Computed values

1. LaCl3(10-10), top La atom (originally bonded to 8 Cl) carrying 1 Me2amd (the surface has 1 Cl fewer; Me2amd = N,N'-dimethylacetamidinate), surface area of 1.96 nm² per cell: r2SCAN+rVV10 Bader charge of the La atom 2.13 e, total Bader charge of the ligands -0.59 e, outward displacement of the La atom 0.16 Å, length of the La atom's shortest bond to the surface 2.94 Å, number of the La atom's remaining bonds to the surface 7